Calculated properties

We ran HSE06 hybrid DFT on Ba1 La3 Pd1 [Pm3̄m, no. 221] (remark: doubtful: it includes the strain energy of another functional's geometry) and found that its E_f is -0.22 eV per atom. When As1 Ga1 In3 N1 P2 [Pm, no. 6] is calculated with r2SCAN meta-GGA, the E_f is -0.26 eV per atom. When Cr1 V5 [Cmmm, no. 65] is calculated with PBEsol+DMFT, the maximum dynamically screened moment of a d shell in the paramagnetic state is 0.315 μ_B, the largest instantaneous d-shell magnetic moment is 1.975 μ_B and the quasiparticle mass enhancement 1/Z is 1.314. When Ge3 Mo1 Si1 Ti1 [C2, no. 5] is calculated with AM05, the V/N is 14.7 Å³/atom. We ran WC on Al2 Fe3 Pb1 [P3̄m1, no. 164] and found that its E_f is 0.09 eV per atom. We ran DFT (PBEsol) on Cu1 Ga5 Y1 [P4/mmm, no. 123] and found that its B_0 is 81 GPa. When S2 Se6 Sn2 Ti1 Zr1 [Cm, no. 8] is calculated with rVV10, the V/N is 25.1 Å³/atom. When Al1 Nb1 O4 [Cmmm, no. 65] (+2% biaxial strain in the (100) plane, other dimensions held) is calculated with MACE-MPA-0+D3(BJ) (machine-learned potential), the strain energy per atom is 13.80 meV atom⁻¹ and the average of the two in-plane principal stresses (tension taken as positive) is 10.02 GPa.